Simulation summary

[DFT (r2SCAN)] zinc sulphide (space group F-43m, No. 216), Zn-site Cu in the core of the 30° Zn-core Shockley partial, Burgers vector 1/6⟨112⟩, line along ⟨110⟩, glide plane (111), core structure: glide set, unreconstructed, one defect per 15.2 Å of line: nearest-neighbor distance of Cu at the dislocation core, charge state -1 = 2.21 angstrom, net atomic charge of Cu at the dislocation core from Löwdin population analysis, charge state -1 = 0.61 e, distance from the dislocation core center to the most stable site, q = -1 = 0.2 angstrom, ΔV/V (Voronoi) of its most favorable site in the clean core (q = -1) = 14.1 %
[DFT (PBEsol)] niobium (space group Im-3m, No. 229), copper replacing niobium at the pure edge (1/2)⟨111⟩ dislocation, dislocation with b = 1/2⟨111⟩ lying along ⟨112⟩ in the (110) slip plane, defect–image distance 8.0 Å along the line: shortest interatomic distance to Cu in the bulk crystal = 2.81 angstrom, Löwdin partial charge of Cu in bulk material = 0.63 e